hafnium(IV) selenide (HfSe2), neutral Se vacancy (V(Se)) in a sheet, in-plane biaxial strain ε = +1%, 36-atom cell, Hf-rich limit by DFT (PBEsol) (remark: doubtful) -> formation energy 1.00 eV
CoNiSi2 (space group P21), (001) surface, 13.3 Å film by SevenNet-0 (machine-learned potential) -> surface energy 0.91 J/m²
ordered GaP0.5As0.5, (100)-oriented slab, approximately 8 Å in thickness, {11-20}-oriented with respect to the parent hexagonal axes by DFT (PBE) -> ionization energy 5.35 eV
cubic nickel disilicide (NiSi2) (space group Fm-3m), (111) surface, film thickness 6.3 Å by DFT (PBE) -> work function 4.55 eV; vs expt.: NiSi2 (Fm-3m): work function = 5.03 eV
rhombohedral ordered Ga0.6Al0.4Sb (space group R3m), (11-20) surface, film thickness 6.5 Å by DFT (PBEsol) -> mean distance to the nearest neighbour 2.653 Å, distance between the film's outermost nuclei 4.899 Å, shortest distance between two atoms 2.636 Å
monoclinic CoNi2 (space group C2/m), (100) surface, film thickness 6.0 Å by DFT (PBEsol) -> surface energy 2.48 J/m²
cubic Y3InP4 (space group Pm-3m) by DFT (PBEsol) -> formation energy -1.20 eV per atom
CdZn3S2Se2 (space group P3m1) by DFT (PBE) -> volume 23.2 Å³ per atom
trigonal Pb2SnSe3 (space group P-3m1) by PET-MAD-S 1.6 (machine-learned potential) -> volume 28.9 Å³ per atom
trigonal NbMoSe4 (space group P-3m1), neutral H at an interstitial site (H(i)), 36-atom supercell, referenced to the pure elements by PET-OMat-S (machine-learned potential) (remark: doubtful: it includes the strain energy of another functional's geometry) -> formation energy 0.59 eV
L21 CrCo2Al, (110) surface, film thickness 4.0 Å by WC -> work function 4.75 eV
rhombohedral TaNbCN (space group R3m), (11-20) surface, film thickness 7.8 Å by MACE-MPA-0 (machine-learned potential) -> surface energy 2.24 J/m²